r²SCAN gives tetragonal CuAgZnSnS4 [I-4] a crystal density of 4.712 g/cc, a mean NN distance of 2.349 Å, a cell parameter a of 5.504 Å, a c of 11.26 Å and a mean Zn-site bond distance (CN = 4) of 2.359 Å.
r²SCAN predicts that rhombohedral Zn3Sc2O6 (zinc scandium oxide) [R3m] has a crystal density of 4.750 g/cc, a mean NN distance of 1.980 Å, a cell parameter a of 3.330 Å, a c of 41.72 Å and an average Sc-site bond length (first coordination sphere) of 2.091 Å.
r²SCAN predicts that rhombohedral V2WB6 (vanadium tungsten boride) [R-3m] has a crystal density of 7.975 g/cc, a mean NN distance of 1.928 Å, a cell parameter a of 5.225 Å, a c of 9.261 Å and a mean V-site bond distance (CN = 12) of 2.325 Å.
r²SCAN gives monoclinic intermetallic Ta4V4Al3Sn [P2/m] a crystal density of 9.834 g/cc, a mean NN distance of 2.654 Å, a cell parameter a of 5.167 Å, a b of 5.018 Å, a c of 7.341 Å and an angle β between the conventional lattice vectors a and c of 90.47 deg.
GGA-PBEsol predicts that monoclinic intermetallic Nb5VMo2 [C2] has a crystal density of 8.965 g/cc, a mean NN distance of 2.711 Å, a cell parameter a of 5.524 Å, a b of 9.092 Å, a c of 5.544 Å and an angle β between the conventional lattice vectors a and c of 109.8 deg.
GGA-PBEsol predicts that rhombohedral Bi2PS [R-3m] has a crystal density of 8.233 g/cc, a mean NN distance of 2.884 Å, a cell parameter a of 3.918 Å, a c of 21.89 Å and a mean P-site bond distance (CN = 6) of 2.862 Å.
r²SCAN predicts that tetragonal Pt4GeSi [P4mm] has a crystal density of 15.75 g/cc, a mean NN distance of 2.361 Å, a cell parameter a of 3.830 Å, a c of 6.332 Å and an average Pt-site bond length (first coordination sphere) of 2.765 Å.
r²SCAN gives orthorhombic intermetallic Hf4Nb4InSn [Cmmm] a crystal density of 10.85 g/cc, a mean NN distance of 2.942 Å, a cell parameter a of 4.916 Å, a b of 16.72 Å, a c of 4.915 Å and a mean Sn-site bond distance (CN = 8) of 3.041 Å.